* BaCdSn (space group P63mc): WC E_f -0.63 eV per atom
* Ge4SeS3 (space group Pm): rVV10 E_f -0.39 eV per atom
* trigonal Hf2ZrS3Se3 (space group P3m1, no. 156): rVV10 E_f -1.49 eV per atom
* TaNO (space group I41md), -0.75% biaxial strain in the (001) plane: PBEsol static dielectric constant κ 31.7
* orthorhombic Ag2Al (space group Cmmm, no. 65): HSE06 E_f -0.05 eV per atom
* monoclinic Mg3ZnO4 (space group Pm, no. 6): HSE06 calculated electronic band gap 4.34 eV
* Cs2PbCl4Br2 (space group I4/mmm): PBEsol elastic tensor component C33 15.55 GPa, elastic tensor component C44 7.54 GPa, Poisson's ratio (Voigt–Reuss–Hill average) 0.274, polycrystalline longitudinal elastic wave velocity vl 2.082 km/s, speed of sound (shear waves, polycrystal) 1.162 km/s, θD^el 120.2 K
* hexagonal MnAuGa (space group P6_3/mmc, no. 194): vdW-DF electronic density of states near the Fermi level (within about 0.2 eV) 0.560 states/eV per atom, spin polarisation of the electronic states near the Fermi level -46.46 %, largest local magnetic moment (spin contribution) 3.628 μB
* Cd5Hg3Se4Te4 (space group R3m): MACE-MPA-0 (machine-learned potential) lowest zone-center optical phonon frequency (negative if imaginary) 13.13 cm^-1
* NaAlAsH (space group P63mc): r2SCAN E_f -0.56 eV per atom
* orthorhombic yttrium sulfide (space group Fddd, no. 70), in the Sc2S3 lattice: PBEsol (remark: doubtful) static dielectric constant κ 17.1
* tetragonal CsRbMgSe2 (space group I-4m2, no. 119): PBEsol extinction coefficient k at 193 nm 1.273
* Ca2TaNbO7 (space group Cm): G0W0+BSE Eb^exc of the direct-exciton ground state 1.755 eV, excitation energy of the lowest-lying bright excitonic state 5.597 eV, index of refraction n at a wavelength of 589 nm accounting for electron-hole attraction 1.852
* tetragonal AuAgBi4 (space group P4/mmm, no. 123): PET-OMAD-S (machine-learned potential) lowest zone-center optical phonon frequency (negative if imaginary) 39.35 cm^-1
* tetragonal V2Ru3Zn (space group P4/mmm, no. 123): AM05 (remark: doubtful: it includes the strain energy of another functional's geometry) E_f -0.26 eV per atom
* orthorhombic ZrPdGeSi (space group Pmn2_1, no. 31): optPBE-vdW volume per atom 17.3 Å³/atom